Calculated properties

[r2SCAN+rVV10 with HSE06 band edges] film of Ta₂B(101) (I4/mcm) on ScVO₄(101) (I4₁/amd) (remark: this method failed a lab check: a barrier's change between two metals on one substrate): barrier height ΦBn = 0.38 eV, barrier height ΦBp = 3.76 eV
[r2SCAN with HSE06 band edges] VPt₂ on Ge(100) (remark: this method failed its lab check): barrier height ΦBn = 0.74 eV, barrier height ΦBp = -0.08 eV
[r2SCAN with hybrid band edges] interface between a-Ti₀.₅Y₀.₅O₁.₂₇N₀.₃₂ and MoS₂ monolayer (remark: a learned potential made the glass; this method failed its lab check): conduction band offset ΔEc (positive if lower in MoS₂) = 2.065 eV, valence band offset ΔEv (positive if lower in Ti₀.₅Y₀.₅O₁.₂₇N₀.₃₂) = 0.09 eV
[r2SCAN+rVV10 with HSE06 band edges] film of DyH₂(110) (Fm3̄m) on Lu₂Ti₂O₇(110) (Fd3̄m) (remark: this method failed a lab check: a barrier's change between two metals on one substrate; 4f levels left out): barrier height ΦBn = 0.40 eV, barrier height ΦBp = 3.87 eV